HSE06 run on HfO2 (hafnium oxide) (Pca21), complex formed by a Sc substitutional on Hf and a Sc substitutional on Hf (Sc_{Hf}–Sc_{Hf}), ground-state structure at each charge state q (remark: the pair may not be bound; not checked against measurements) finished: lowest principal value of the elastic dipole tensor for q = -2, E_F = E_VBM (positive = expansive) = -1.2 eV, second-largest principal value of the elastic dipole tensor P_ij at q = -2 with the Fermi level at the valence band edge (positive sign for expansion) = 5.1 eV, largest elastic dipole eigenvalue at charge -2, Fermi energy at the valence-band maximum (positive if the lattice expands) = 6.0 eV
HSE06 run on GaN (gallium nitride), complex formed by a Zn substitutional on Ga and an interstitial Li atom (Zn_{Ga}–Li_{i}), ground-state structure at each charge state q (remark: not checked against measurements) finished: lowest eigenvalue of the elastic dipole tensor in charge state 0 (positive for lattice expansion) = 6.5 eV, intermediate eigenvalue of the elastic dipole tensor in charge state 0 (positive for lattice expansion) = 7.0 eV, P_1 in the 0 charge state (elastic dipole principal values ordered P_1 ≥ P_2 ≥ P_3, positive for dilatation of the crystal) = 8.0 eV
HSE06 run on Si (silicon), complex formed by In on a lattice site and In on a lattice site (In_{Si}–In_{Si}), ground-state structure at each charge state q finished: lowest principal value of the elastic dipole tensor for q = -1, E_F = E_VBM (positive = expansive) = 7.6 eV, second-largest principal value of the elastic dipole tensor P_ij at q = -1 with the Fermi level at the valence band edge (positive sign for expansion) = 16.9 eV, largest elastic dipole eigenvalue at charge -1, Fermi energy at the valence-band maximum (positive if the lattice expands) = 16.9 eV
r2SCAN run on 4H-silicon carbide, complex formed by an O substitutional on C and a S substitutional on C (O_{C}–S_{C}), ground-state structure at each charge state q (remark: not checked against measurements) finished: lowest principal value of the elastic dipole tensor for q = +1, E_F = E_VBM (positive = expansive) = 7.3 eV, second-largest principal value of the elastic dipole tensor P_ij at q = +1 with the Fermi level at the valence band edge (positive sign for expansion) = 11.8 eV, largest elastic dipole eigenvalue at charge +1, Fermi energy at the valence-band maximum (positive if the lattice expands) = 31.1 eV
DD-r²SCAN run on α-Al2O3 (R-3c), Cl on O's site next to F on O's site, in its lowest form at each charge (remark: not checked against measurements) finished: lowest eigenvalue of the elastic dipole tensor in charge state 0 (positive for lattice expansion) = 20.3 eV, intermediate eigenvalue of the elastic dipole tensor in charge state 0 (positive for lattice expansion) = 32.5 eV, P_1 in the 0 charge state (elastic dipole principal values ordered P_1 ≥ P_2 ≥ P_3, positive for dilatation of the crystal) = 42.4 eV
r2SCAN run on cubic yttrium oxide, complex formed by an Al substitutional on Y and an Al substitutional on Y (Al_{Y}–Al_{Y}), ground-state structure at each charge state q (remark: the supercell may bias an open shell's anisotropy; unreliable, as a carrier is only weakly bound; not checked against measurements) finished: lowest principal value of the elastic dipole tensor for q = -1, E_F = E_VBM (positive = expansive) = -27.2 eV, second-largest principal value of the elastic dipole tensor P_ij at q = -1 with the Fermi level at the valence band edge (positive sign for expansion) = -22.2 eV, largest elastic dipole eigenvalue at charge -1, Fermi energy at the valence-band maximum (positive if the lattice expands) = -13.8 eV
r2SCAN run on AlN (aluminum nitride), complex formed by a Ca substitutional on Al and a S substitutional on N (Ca_{Al}–S_{N}), ground-state structure at each charge state q (remark: not checked against measurements) finished: lowest principal value of the elastic dipole tensor for q = +1, E_F = E_VBM (positive = expansive) = 30.2 eV, second-largest principal value of the elastic dipole tensor P_ij at q = +1 with the Fermi level at the valence band edge (positive sign for expansion) = 30.9 eV, largest elastic dipole eigenvalue at charge +1, Fermi energy at the valence-band maximum (positive if the lattice expands) = 32.3 eV
r2SCAN run on quartz-type germanium dioxide, complex formed by a C substitutional on O and a missing O atom (C_{O}–v_{O}), at the energy minimum of the migration path (remark: a rival form or path lies close; not checked against measurements) finished: lowest principal value of the elastic dipole tensor for q = -2, E_F = E_VBM (positive = expansive) = -9.2 eV, second-largest principal value of the elastic dipole tensor P_ij at q = -2 with the Fermi level at the valence band edge (positive sign for expansion) = -6.6 eV, largest elastic dipole eigenvalue at charge -2, Fermi energy at the valence-band maximum (positive if the lattice expands) = 3.3 eV